First-principles data

Task: estimate the optB88-vdW result for zinc-blende CdS (space group F-43m) (+3% uniaxial strain along [110], other dimensions held).
Answer: electron effective mass 0.10 electron masses
Measurements on unstrained CdS (P63mc) find an electron mass of 0.2 m_e (300 K).

Q: What does optPBE-vdW give for B1 beryllium oxide?
A: The shear modulus (Hill average) is 134.7 GPa, the Young's modulus (Hill average) is 340.0 GPa, the elastic constant C11 is 287.2 GPa, the elastic constant C12 is 214.2 GPa and the elastic constant C44 is 296.3 GPa.
Experimentally, BeO (P63mc) has a Young's modulus of 400 GPa (fiber). Experimentally, BeO (wurtzite, P63mc) has a shear modulus of 165.33 GPa (298 K, Hill average from single-crystal constants, ultrasonic pulse).

Q: What does r2SCAN give for GaCo4 (space group I4/m) (under biaxial strain of -3.6% in the (001) plane, other dimensions fixed)?
A: The magnetic moment is 1.29 μB per atom.

Task: estimate the SCAN+rVV10 result for AgCuZnSiTe4 (space group I-4).
Answer: formation energy -0.14 eV per atom

Q: What does SevenNet-0 (machine-learned potential) give for VLi2F6 (space group P-31m)?
A: The volume is 10.6 Å³ per atom.

Task: estimate the PBEsol result for GaRuFe (space group P1).
Answer: density of states within about 0.4 eV of the Fermi level 0.938 states/eV per atom, spin polarisation near the Fermi level -6.14 %, largest spin moment on one atom 2.334 μB and energy relative to the Amm2 order 26.41 meV/atom

Task: estimate the PBEsol result for Au2V (space group Immm) (remark: not the ground state).
Answer: bulk modulus 171 GPa

Task: estimate the optB86b-vdW+U result for CrH3 (space group Pm-3m).
Answer: magnetic moment 0.73 μB per atom